DFT results

Compound & System & Method & Remark & Result \\
\hline
amorphous In-Zn mixed oxide with a molar In-to-Zn ratio of 1:1 & In atom (bonded to 5 O; to 6 O without the defect; 3.78 Å from the defect) at an O vacancy holding one H (charge -1; as H on metal; the missing O was bonded to 1 In and 2 Zn; nearest metals Zn at 1.8 Å, In at 2.4 Å, Zn at 2.4 Å, In at 3.4 Å and Zn at 3.7 Å) & HSE06 on r2SCAN geometries & such values missed their lab check, which had only other elements; a learned potential made the glass; it may ionize in a larger cell; metals trap two of the electrons, and in HSE06 such forms are almost never as stable as charge +1 & ¹¹⁵In quadrupolar coupling constant C_Q 198 MHz \\
Pt(111), with a quarter layer of O in fcc hollows (2×2) & C atom (in C9H15Pt; bonded to H, 2 C and Pt, and to Pt of the surface) of the adsorbed product of the step Pt(MeCp)Me3 → C9H15Pt* + H* (Pt(MeCp)Me3 dissociates at a C-H bond of the ring's methyl), coverage 0.94 per nm² & RPBE ΔSCF on r2SCAN+rVV10 geometries & its lab check passed, but had no case like this; the program warned about the relaxation's electronic state; the product may have lower forms & C 1s BE (vs. EF, one-point calibration to experiment) 284.17 eV \\